Computed values

* cubic Si [Fd-3m], interstitial Mo at a vacancy Frank partial dislocation, Burgers vector 1/3⟨111⟩, line along ⟨110⟩, fault plane (111), core structure: 5/7 ring, with every atom fourfold, one defect per 15.4 Å of line: DFT-r2SCAN shortest bond length of Mo at the dislocation core in the 0 charge state 2.39 Å, Löwdin atomic charge of Mo at the dislocation core (defect charge state 0) 0.16 e, separation between the most favourable binding site and the centre of the dislocation core in charge state 0 1.6 Å, excess Voronoi volume of its most stable site in the clean dislocation core, for charge state 0 2.8 %